Compound, Space group, System, Theory, Remark, Result
Ga2Al2NP3(010) slab, "Cm, #8", film thickness 7.3 Å, DFT-r2SCAN, -, surface energy γ 0.80 J/m2
akimotoite (MgSiO3), R-3, "Sb substituting for Mg, 1 in 14", DFT-r2SCAN, doubtful: the cell isn't fully relaxed, total magnetic moment per cell 1 Bohr magnetons; largest atomic spin magnetic moment 0.215 Bohr magnetons